{"compound": "Ti3BN", "space_group": "Cmcm, #63", "system": "(023) facet", "method": "PBEsol", "work function [eV]": 4.37}
{"compound": "Sc2TaC2", "space_group": "P-3m1", "system": "(01-13) surface", "method": "r2SCAN", "work function [eV]": 3.20}
{"compound": "La3Ni4O12", "space_group": "R-3c", "system": "(01-12) surface", "method": "r2SCAN", "work function [eV]": 4.71}
{"compound": "ordered NiGe0.125Si0.875", "space_group": "P-1, #2", "system": "(11-2) facet, non-spin-polarized", "method": "r2SCAN", "work function [eV]": 5.15}
{"compound": "MnB2", "space_group": "Pnma, #62", "system": "(101) facet", "method": "r2SCAN", "work function [eV]": 5.16, "experiment": "MnB2 (P6/mmm): work function 4.14 eV (probably effective work function, thermionic emission)"}
{"compound": "Ni5Be6", "space_group": "Immm, #71", "system": "(123) facet, non-spin-polarized", "method": "r2SCAN", "work function [eV]": 5.00}
{"compound": "Ho2ScNi2", "space_group": "R-3, #148", "system": "(2-1-16) facet, non-spin-polarized", "method": "r2SCAN", "work function [eV]": 3.32}
{"compound": "Li4Ta3Mo4Re3N16", "space_group": "Amm2, #38", "system": "(210) facet", "method": "PBEsol", "work function [eV]": 4.11}
{"compound": "ScNi3", "space_group": "P-4m2, #115", "system": "(110) facet", "method": "r2SCAN", "work function [eV]": 3.76}
{"compound": "Zr3Ti4Al13", "space_group": "P4/mmm, #123", "system": "(113) facet", "method": "r2SCAN", "work function [eV]": 4.23}
{"compound": "MoZn12", "space_group": "Im-3, #204", "system": "(110) facet", "method": "r2SCAN", "work function [eV]": 4.06}
{"compound": "KTiW3Si8N16", "space_group": "P-6m2, #187", "system": "(0001) facet", "method": "r2SCAN", "work function [eV]": 0.89}
{"compound": "YBiO", "space_group": "P4/nmm, #129", "system": "(102) facet", "method": "r2SCAN", "work function [eV]": 4.15}
{"compound": "LuAuAl2", "space_group": "P4/mmm, #123", "system": "(110) facet", "method": "PBEsol", "work function [eV]": 3.70}
{"compound": "YZr2N3", "space_group": "P-3m1", "system": "(10-12) surface", "method": "r2SCAN", "work function [eV]": 1.81}
{"compound": "SrCu2MnN2", "space_group": "P4/nmm, #129", "system": "(111) facet", "method": "r2SCAN", "work function [eV]": 3.76}
{"compound": "HfZn", "space_group": "Pm-3m, #221", "system": "(211) facet", "method": "PBEsol", "work function [eV]": 3.93}
{"compound": "RbHf2B6", "space_group": "Pbcm, #57", "system": "(100) facet", "method": "r2SCAN", "work function [eV]": 2.35}
{"compound": "Cu2NiIn", "space_group": "Cmcm, #63", "system": "(110) facet, non-spin-polarized", "method": "r2SCAN", "work function [eV]": 4.47}
{"compound": "Pd2TaGa", "space_group": "Fm-3m", "system": "(221) surface", "method": "r2SCAN", "work function [eV]": 4.66}
{"compound": "CoP", "space_group": "Pbca", "system": "(100) surface, no spin", "method": "r2SCAN", "work function [eV]": 5.28}
{"compound": "Mg2HfB3", "space_group": "P-3m1, #164", "system": "(0001) facet", "method": "r2SCAN", "work function [eV]": 4.03}
{"compound": "YSi", "space_group": "I4_1/amd, #141", "system": "(110) facet", "method": "r2SCAN+rVV10", "work function [eV]": 3.58}
{"compound": "TiTa2C3", "space_group": "Immm, #71", "system": "(010) facet", "method": "r2SCAN", "work function [eV]": 3.52}
{"compound": "Hf2N", "space_group": "Pnnm, #58", "system": "(210) facet", "method": "r2SCAN", "work function [eV]": 3.93}
{"compound": "HfCd", "space_group": "Cmcm", "system": "(061) surface", "method": "PBEsol", "work function [eV]": 3.86}
{"compound": "Ni3B", "space_group": "Pnma, #62", "system": "(110) facet, non-spin-polarized", "method": "r2SCAN", "work function [eV]": 5.20}
{"compound": "C15 NbCo2", "system": "(331) facet", "method": "r2SCAN", "work function [eV]": 4.11}
{"compound": "ThNiCu2", "space_group": "R-3m, #166", "system": "(11-26) facet, non-spin-polarized", "method": "r2SCAN", "work function [eV]": 3.48}
{"compound": "Pd2In3Sn", "space_group": "Pn-3m", "system": "(211) surface", "method": "r2SCAN", "work function [eV]": 4.12}
{"compound": "Hf5Si3", "space_group": "P6_3/mcm, #193", "system": "(11-22) facet", "method": "r2SCAN", "work function [eV]": 3.83}
{"compound": "Hf2MnAl3", "space_group": "R-3m, #166", "system": "(21-31) facet", "method": "r2SCAN", "work function [eV]": 3.93}